reaction cyclo[CH2CH2CH2CHCH]* → cyclo[CH2CH2CHCHCH]* + H* on Al-terminated γ-TiAl(110) by RPBE//rev-vdW-DF2 => energy of the activated complex relative to the reactant in the gas phase 1.53 eV
monoclinic zirconia [P2_1/c], Ti on the Zr site (TiZr), charge -2, spin 1, about C1 symmetry, nucleus: O with 3 Zr at 2.11 to 2.20 Å and 1 Ti at 2.26 Å, 2.26 Å from the atom with the most spin by r2SCAN on HSE06 geometries => electric quadrupole interaction constant eQV_zz/h of O-17 -0.51 MHz, N↑ − N↓ in the atom's Voronoi cell 0.036 electrons